amorphous InGaZnO4 of low density (5.53 g/cm³), O atom (bonded to 2 Ga and 1 Zn at 1.83 to 2.09 Å), defect-free, quenched sample 3
functional: r²SCAN with semicore states
remark: such values missed their lab check; a learned potential made the glass
NQCC C_Q for ¹⁷O: 4.02 MHz

SiFI3* dissociation to SiI3* + F* on the CoSi(100) surface exposing both Co and Si
functional: rev-vdW-DF2
remark: not checked against measurements
reaction energy for separately adsorbed reactants and products: 0.20 eV

an N dangling bond (backed by two Si) near the interface of Si3N4 on the polar faces of GaN, 3.3 Å into the amorphous Si3N4 from interface 2, the N face, (000-1), of GaN against Si3N4, total charge 0, reaction: N• + H2 → N-H + H
functional: HISS
remark: one path at one site in one model; the released atom ends up bonded, not free; more than one step, with one saddle converged; not checked against measurements
saddle-point energy relative to the neutral dangling bond and H2 at infinite separation: 0.83 eV

As1 Ga1, boron interstitial defect, charge +1, no free-carrier scattering, 1e20 defects/cm³
functional: PBEsol (partly with r²SCAN force constants) + T-matrix and Boltzmann transport
remark: the same calculation in r2SCAN missed its lab check on dopants that give free carriers; the defect's scattering is probably a little low; from a small supercell, whose images affect the defect strongly
average rate of phonon scattering by defects at 0.5 THz from bond-stiffness changes alone: 0.041 ns⁻¹
average rate of phonon scattering by defects at 1 THz from bond-stiffness changes alone: 1.6 ns⁻¹
average rate of phonon scattering by defects at 1.5 THz from bond-stiffness changes alone: 89 ns⁻¹
average rate of phonon scattering by defects at 2 THz from bond-stiffness changes alone: 71 ns⁻¹
average rate of phonon scattering by defects at 3 THz from bond-stiffness changes alone: 64 ns⁻¹
average rate of phonon scattering by defects at 4 THz from bond-stiffness changes alone: 51 ns⁻¹

the reaction Ir(cyclo[CCHCHCHCH])(C2H4)2* → Ir(C2H4)2* + cyclo[CCHCHCHCH]* on Ir(111)
functional: rev-vdW-DF2
remark: the saddle has no imaginary mode on a rigid slab; the saddle is mainly another motion than the bond's breaking
r(Ir···C) of the scissile bond in the transition structure: 3.17 angstrom
transition-state net Bader charge of the adsorbate: 0.02 e
ZPE difference between transition state and initial state: -0.06 eV

cubic ordered In0.75Al0.25As (space group P-43m, cubic), oxygen substitutional on arsenic, an ordered alloy
functional: r²SCAN+rVV10 with HSE06 band edges
remark: such peaks were too low in GaN; this method missed its lab check on levels
peak emission energy E_em for hole capture at charge -1 (if radiative): 0.37 eV

gas-phase dissociative electron attachment e⁻ + NbO(OMe)2 → Nb(OMe)2 + O⁻
functional: r²SCAN-D4//ωB97X-D3(BJ)
remark: not checked against measurements
thermodynamic threshold energy at 0 K: 5.81 eV

SiH3Br adspecies on the Si termination of NbSi2(10-12)
functional: detailed balance with unit sticking on r²SCAN+rVV10//rev-vdW-DF2
remark: the same calculation in rev-vdW-DF2 missed its lab check on binding energies
log10 of the rate constant for desorption in s⁻¹ at 200 °C: 6.0
log10 of the rate constant for desorption in s⁻¹ at 300 °C: 7.9
log10 of the rate constant for desorption in s⁻¹ at 400 °C: 9.1

Sc-doped wurtzite AlN with Sc on 8.33% of cation sites, (0001) film at -3% biaxial strain, one quasi-random Al44Sc4N48 cell, lowest unconstrained path found for polarization reversal in 48 formula units
functional: LDA
remark: not checked against measurements
energy barrier for polarization reversal: 94.4 meV per formula unit

layered hexagonal phase of GaN with a lutetium cation fraction of 4.17%, constrained to stay flat, stress-free, one quasi-random Ga46Lu2N48 cell
functional: r²SCAN+rVV10
ECN of Ga: 3.5
mean bond distance of Ga to its bonded neighbours: 1.943 angstrom
ECN of Lu: 4.5
mean bond distance of Lu to its bonded neighbours: 2.168 angstrom
ECN of N: 3.5
mean bond distance of N to its bonded neighbours: 1.949 angstrom

N2 at bare θ-TaN(0001) with Ta termination, coverage 1.12 per nm², intact
functional: r²SCAN+rVV10
remark: the surface is metastable, as it has a lower form
shortest adsorbate–surface N–Ta distance: 2.09 angstrom
largest change in N-N bond length on adsorption: 0.285 angstrom

HfZrO4 (space group Pc), Cu on Hf's site, polar orthorhombic phase, Hf and Zr in alternate (001) planes, charge -1, spin 1, about C1 symmetry, nucleus: Zr with 7 O at 2.04 to 2.28 Å, 3.5 Å from the atom with the most spin
functional: r²SCAN on HSE06 geometries
Voronoi spin population of the atom: 0.004 electrons

W(110) (bare) against a-Si3N4 terminated by NH2 at 4.3 per nm² and NH at 4.3 per nm², initial uptake of tetrakis(dimethylamido)molybdenum after the inhibitor acetylacetone (enol) (100 Pa; a full layer wherever it stays), precursor at 10 Pa
functional: transition-state theory on r²SCAN+rVV10 (no better than guessing on published processes)
remark: this method missed its lab check on sticking probabilities; first steps on ideal surfaces, not a film's selectivity; one patch of a glass that a learned potential made; the reference surface relaxed to a lower form; the slab has a lower form; this approach missed its lab check on selectivity
decadic logarithm of the uptake rate ratio r(W(110))/r(Si3N4) at 150 °C: -16.4
decadic logarithm of the uptake rate ratio r(W(110))/r(Si3N4) at 250 °C: -13.9
decadic logarithm of the uptake rate ratio r(W(110))/r(Si3N4) at 350 °C: -12.2

gaseous SnMe3(NCO), name: (isocyanato)trimethyltin
functional: PBE0-D3(BJ)//ωB97X-D3(BJ)
remark: not checked against measurements
vertical ionisation energy (VIE): 9.47 eV
adiabatic ionization energy (AIE): 9.01 eV
AEA: 0.15 eV
anion vertical electron detachment energy (VEDE): 1.99 eV

overlayer of CH on Si-terminated CoSi2(111), 1.12 nm² cell
functional: r²SCAN+rVV10//rev-vdW-DF2
remark: not checked against measurements
ΔE_f per adsorbate at 0.9 nm^-2 vs. CH4(g) and H2(g), mean: 1.89 eV

neutral Sr atom interacting with a neutral Tl atom in vacuum, lowest electronic state found, spin-unrestricted
functional: scalar-relativistic MP2
remark: unlike r2SCAN's
N_α − N_β at R = 0.6 Å: 3

O interstitial in amorphous In-Zn-O (In:Zn = 2:1)
functional: HSE06 (relaxed in HSE06)
remark: a learned potential made the glass; not checked against measurements, and a related check on crystals missed
standard deviation over sites of the effective correlation energy U: 0.32 eV

gas-phase electron-impact dissociative ionization Ru(PH3) + e⁻ → Ru⁺ + PH3 + 2e⁻
functional: CCSD(T)//ωB97X-D3(BJ)
remark: not checked against measurements; a species has a lower, rearranged form; an atom's spin-orbit lowering may be too small
thermodynamic threshold energy at 0 K: 8.36 eV

Hf0.25Zr0.75O2 in the tetragonal P42/nmc phase with 3.12% germanium substitution on the cation sublattice, stress-free, one quasi-random Zr24Hf7GeO64 cell
functional: r2SCAN
remark: not checked against measurements
calculated bandgap (counting any defect levels): 4.7 eV

PdGa (space group P213), r2SCAN structure
functional: PBEsol + Boltzmann transport with a constant mean free path
remark: the same calculation in r2SCAN missed its lab check
1/(e·abs(mean R_H)) at 295 K: 0.993 ×10²² cm⁻³
Hall mobility per nanometre of carrier mean free path (T = 295 K): 3.82 cm²/(V s)

(100) facet of HfF4, reaction Hf(acac)3* + F* → Hf vacancy + HfF(acac)3(g) at a top Hf atom (originally bonded to 6 F), 1.52 nm² cell
functional: rev-vdW-DF2//r²SCAN+rVV10
remark: not checked against measurements; a state may be metastable
E_des of the etch product: 2.92 eV

the gas-phase ligand exchange WCl6 + BH3 → WHCl5 + BH2Cl
functional: PW6B95-D3(BJ)//ωB97X-D3(BJ)
remark: not checked against measurements
enthalpy change of the reaction at 298 K: -14.6 kJ mol⁻¹

a-SiO2 (4.1 OH/nm²), reaction O-[C4H12NSi]* + Mo(NtBu)2(NMe2)2 → O-Mo(NtBu)2(NMe2)* + [C4H12NSi]NMe2 (Mo(NtBu)2(NMe2)2 = bis(tert-butylimido)bis(dimethylamido)molybdenum) at a full inhibitor layer of bis(dimethylamino)dimethylsilane (bound by SiMe2(NMe2)2 + H* → SiC4H12N* + C2H7N; 2.1 per nm²), 1.45 nm² cell, gas at 10 Pa
functional: transition-state theory on ωB97M-V//r²SCAN+rVV10
remark: not checked against measurements; from a constrained structure, not a true saddle; one patch of a glass that a learned potential made; the slab has a lower form; with estimated vibrations
log10 of the rate constant from the adsorbed state in s⁻¹ at 250 °C: -9.4

the aqueous conversion of [Zn(C3H4N2)(OH)(H2O)3]⁺ (trigonal bipyramidal, singlet, ligand bound by 1 ring N, protonated at ring N) to [Zn(C3H4N2)(OH)(H2O)2]⁺ (tetrahedral, singlet, ligand bound by 1 ring N, protonated at ring N), balanced by liquid water; ligand, in any protonation state: imidazole
functional: ωB97M-V/SMD//B3LYP-D4 with no outer waters
remark: not checked against measurements
standard Gibbs free energy change at 25 °C: -3.0 kJ mol⁻¹

Al1 As1, tin substitutional on arsenic, charge -1, no free-carrier scattering
functional: HSE06 (partly with r²SCAN force constants) + T-matrix and Boltzmann transport
remark: the same calculation in r2SCAN missed its lab check on dopants that give free carriers; the defect's scattering is probably a little low
lattice thermal conductivity κ_L (300 K, 1e17 defects/cm³): 99.8 W m-1 K-1
lattice thermal conductivity at 300 K for a defect concentration of 1 × 10¹⁸ cm⁻³: 97.5 W m-1 K-1
phononic thermal conductivity at 300 K with 1 × 10¹⁹ defects per cubic centimetre: 81.6 W m-1 K-1
lattice thermal conductivity κ_L (300 K, 1e20 defects/cm³): 43.8 W m-1 K-1
300 K lattice thermal conductivity at a defect density of 1E21 cm-3: 17.5 W m-1 K-1

Nb,N-codoped polar orthorhombic ZrO2 (Pca2₁) with Nb on 12.5% of cation sites and N on 6.25% of anion sites, stress-free, one quasi-random Zr28Nb4O60N4 cell, uniform polarization reversal through the tetragonal structure
functional: r²SCAN+rVV10
remark: not checked against measurements; the tetragonal structure is distorted
energy barrier for polarization reversal: 40.2 meV per formula unit
total energy change on polarization reversal with the dopant configuration frozen: -0.1 meV per formula unit
c-axis spontaneous polarization, half the polarization change on switching: 54.2 μC/cm2

wurtzite AlN alloyed with Mg and Ti at 12.5% and 12.5% of the cation sites, respectively, stress-free, one quasi-random Al36Mg6Ti6N48 cell, uniform polarization reversal through the layered hexagonal structure
functional: r²SCAN+rVV10
mean anion travel with respect to the cation sublattice: 1.131 angstrom
path-averaged Z* per anion: -3.02 e

Si-decorated (11-21)[1-100] symmetric tilt grain boundary in hcp Ru, substituting for Ru, 4.77 solute atoms per nm²
functional: PBEsol + Landauer transport
remark: the same calculation in r2SCAN missed its lab check on pure metals' clean boundaries; the solute changed the boundary's structure; may not be converged
solute contribution to the specific grain boundary resistance: 0.305 fΩ m²
area-normalized resistance: 0.703 fΩ m²
R̄: 52.4 %
Landauer conductance per unit cross-sectional area: 0.7455 ×10¹⁵ S/m²

clean W(110) surface, reaction [CH3S]* + HfCl4 → Cl* + [CH3S]HfCl3 at a full inhibitor layer of methanethiol (bound by MeSH → CH3S* + ½ H2; 8.1 per nm²), less one molecule per cell,, 1.48 nm² cell
functional: r²SCAN+rVV10
remark: the reference layer relaxed to a lower form
q_Bader of the reacting W atom at the transition state: 0.35 e
q_Bader of the reacting S atom at the transition state: -0.52 e
q_Bader of the reacting Hf atom at the transition state: 2.39 e
q_Bader of the reacting Cl atom at the transition state: -0.66 e

the gas-phase reaction GeCl2(thf) → GeCl2 + THF, thf: tetrahydrofuran
functional: a collision-limit estimate on r²SCAN-D4//PBE0-D3(BJ)
remark: not checked against measurements
upper limit of log10 k∞ (k∞ in s⁻¹) at 200 °C: 9.9
upper limit of log10 k∞ (k∞ in s⁻¹) at 300 °C: 11.4
upper limit of log10 k∞ (k∞ in s⁻¹) at 400 °C: 12.4

rock-salt TiC (space group Fm-3m), vacancy of Ti
functional: RPBE
remark: not checked against measurements
Ω_rel: -0.5 Å^3
strain derivative of the formation energy under tensile biaxial strain in the (001) plane: 10 meV/%
strain coefficient of the formation energy for uniaxial stress along [100], tension positive: 4 meV/%

a-TiO2 (4.1 OH/nm²), reaction Ru(tmm)(CO)3 → Ru(tmm)(CO)2* + CO (Ru(tmm)(CO)3 = tricarbonyl(trimethylenemethane)ruthenium) at a full inhibitor layer of butanethiol (bound by BuSH + OH* → C4H9S* + H2O; 2.7 per nm²), less one molecule per cell,, 1.46 nm² cell, gas at 10 Pa
functional: transition-state theory on HSE06-D3(BJ)//r²SCAN+rVV10
remark: not checked against measurements; from a constrained structure, not a true saddle; one patch of a glass that a learned potential made; with estimated vibrations
log10 of the rate constant from the adsorbed state in s⁻¹ at 250 °C: -5.6